Simulation summary

Within MS1, Zr2Ru3NiSi3 (Amm2) is found to have an electronic density of states near the Fermi level (within about 0.4 eV) of 0.582 states/eV per atom.

P substituting for As in Pa3As4 (I-43d) (1 in 16) was studied in r²SCAN, where its electronic density of states near the Fermi level (within about 0.4 eV) equals 1.652 states/eV per atom.

Within LDA, neutral Sb(Ni) (site 1 of 3) in Ni6Sb (P4/mmm) (supercell size: 28 atoms) is found to have an electronic density of states near the Fermi level (within about 0.4 eV) of 1.383 states/eV per atom, a net spin magnetisation per cell of 0.028 μB and a maximum local spin moment of 0.002 μB.

Within r2SCAN+D4, Ag2GaS3 (Cc) is found to have an electronic density of states near the Fermi level (within about 0.4 eV) of 0.507 states/eV per atom.

paramontroseite VO2 (Pnma) was studied in r2SCAN+rVV10, where its electronic density of states near the Fermi level (within about 0.4 eV) equals 0.416 states/eV per atom, its spin polarization near EF equals 99.93 % and its maximum local spin moment equals 0.919 μB.

Within r2SCAN+SOC, Sb(Sn) (next to 1 Ge and 3 Sn) in Sn3Ge7Si2 (P3m1) (on 1 of 9 sublattice sites) is found to have an electronic density of states near the Fermi level (within about 0.4 eV) of 0.203 states/eV per atom.

Neutral V(Np) in B2 NpAs (supercell size: 32 atoms) was studied in PBEsol, where its electronic density of states near the Fermi level (within about 0.4 eV) equals 2.377 states/eV per atom, its spin polarization near EF equals 89.15 %, its net spin magnetisation per cell equals 55.99 μB and its maximum local spin moment equals 3.419 μB.

La(Ba) in Ba2Ti5O9 (P4/mmm) (on 1 of 4 sublattice sites) was studied in r2SCAN+SOC, where its electronic density of states near the Fermi level (within about 0.4 eV) equals 0.313 states/eV per atom.

Within PBEsol, La2VRh3As4 (C222) (remark: doubtful: it relaxed to a cell whose proportions differ from the given one's by over 8%) is found to have an electronic density of states near the Fermi level (within about 0.4 eV) of 0.558 states/eV per atom, a spin polarization near EF of 14.83 % and a maximum local spin moment of 1.528 μB.

Neutral La(Pd) in LaPd2O4 (I41/a) (supercell size: 28 atoms) was studied in vdW-DF-C09, where its electronic density of states near the Fermi level (within about 0.4 eV) equals 0.541 states/eV per atom.

Neutral V(N) (next to 4 Sc and 2 Zr) in Sc3ZrN4 (Cmmm) (supercell size: 32 atoms) was studied in BEEF-vdW, where its electronic density of states near the Fermi level (within about 0.4 eV) equals 0.207 states/eV per atom.

Within r2SCAN+SOC, Zn substituting for Cu (site 2 of 2) in Cu2I3 (Cc) (1 in 12) is found to have an electronic density of states near the Fermi level (within about 0.4 eV) of 0.733 states/eV per atom.

Ti2Zn5Sn (Pbam) was studied in PBEsol, where its electronic density of states near the Fermi level (within about 0.4 eV) equals 0.424 states/eV per atom.

Within LDA, Te6As7P (Pm) is found to have an electronic density of states near the Fermi level (within about 0.4 eV) of 0.219 states/eV per atom.

Within PBEsol, Sc(Rh) in RhSn2 (I4/mcm) (on 1 of 8 sublattice sites) is found to have an electronic density of states near the Fermi level (within about 0.4 eV) of 0.452 states/eV per atom.

Within rVV10, Nb2Se3Te (P-6m2) is found to have an electronic density of states near the Fermi level (within about 0.4 eV) of 0.824 states/eV per atom.

Within rev-vdW-DF2, neutral Sc(Ga) in Sc3Co2Ga (P4/mmm) (supercell size: 24 atoms) (remark: doubtful: the run may have ended in a false, metastable or unconverged electronic or spin state) is found to have an electronic density of states near the Fermi level (within about 0.4 eV) of 0.826 states/eV per atom, a net spin magnetisation per cell of 0.002 μB and a maximum local spin moment of 0.008 μB.

Ru(Co) (next to 9 Co and 3 Ni) in Co2NiAl (R3m) (25% Ru-doped) was studied in PBEsol, where its electronic density of states near the Fermi level (within about 0.4 eV) equals 1.081 states/eV per atom, its spin polarization near EF equals -22.68 %, its net spin magnetisation per cell equals 3.545 μB and its maximum local spin moment equals 1.434 μB.

Within PBEsol, neutral Ga(Cr) in Cr2FeGaN (P4/mmm) (supercell size: 30 atoms) (remark: doubtful) is found to have an electronic density of states near the Fermi level (within about 0.4 eV) of 0.856 states/eV per atom, a spin polarization near EF of -11.98 %, a net spin magnetisation per cell of 7.978 μB and a maximum local spin moment of 1.092 μB.

Within r²SCAN, W(Ta) in TaRu3B (Pm-3m) (on 1 of 8 sublattice sites) is found to have an electronic density of states near the Fermi level (within about 0.4 eV) of 0.298 states/eV per atom.

Ag4GaSn (C2/m) was studied in r²SCAN, where its electronic density of states near the Fermi level (within about 0.4 eV) equals 0.286 states/eV per atom.

Ga(In) in CuInSn2 (P4/mmm) (12.5% Ga-doped) was studied in HSE06 (remark: doubtful: the k-mesh, or the interpolation on it, may be too coarse), where its electronic density of states near the Fermi level (within about 0.4 eV) equals 0.323 states/eV per atom.

Within HSE06, Cd substituting for In (5-fold site) in Sr3In7Ga4 (P-1) (1 in 14) is found to have an electronic density of states near the Fermi level (within about 0.4 eV) of 0.314 states/eV per atom.

LaIr2GeSi (I4mm) was studied in r²SCAN, where its electronic density of states near the Fermi level (within about 0.4 eV) equals 0.354 states/eV per atom.

Ta(Ru) in Ru2Al3 (I4/mmm) (on 1 of 10 sublattice sites) was studied in mBEEF, where its electronic density of states near the Fermi level (within about 0.4 eV) equals 0.271 states/eV per atom.

Neutral V(Ir) (next to 6 Ca and 3 Sn) in CaIrSn (P31m) (supercell size: 27 atoms) was studied in BEEF-vdW, where its electronic density of states near the Fermi level (within about 0.4 eV) equals 0.499 states/eV per atom.

Within MGGAC, a neutral Fe vacancy (site 2 of 2) in LaFe2Si (R3m) (32-atom cell) is found to have an electronic density of states near the Fermi level (within about 0.4 eV) of 0.690 states/eV per atom, a spin polarization near EF of -32.98 % and a maximum local spin moment of 2.689 μB.

Within GAM, Mg(Zn) (6-fold site) in CaZn2 (P63/mmc) (on 1 of 24 sublattice sites) is found to have an electronic density of states near the Fermi level (within about 0.4 eV) of 0.518 states/eV per atom.

LuAu4 (I4/m) was studied in r2SCAN+SOC, where its electronic density of states near the Fermi level (within about 0.4 eV) equals 0.253 states/eV per atom.

Within r²SCAN, a neutral V-on-Ir antisite (next to 8 Ir, 2 Rh and 2 V) in VIr6Rh (P4/mmm) (32-atom cell) is found to have an electronic density of states near the Fermi level (within about 0.4 eV) of 0.848 states/eV per atom.

VPt6Pd (P4/mmm) was studied in MS1, where its electronic density of states near the Fermi level (within about 0.4 eV) equals 0.989 states/eV per atom.

Within LDA, Zr2AuAg (I4/mmm) is found to have an electronic density of states near the Fermi level (within about 0.4 eV) of 0.963 states/eV per atom.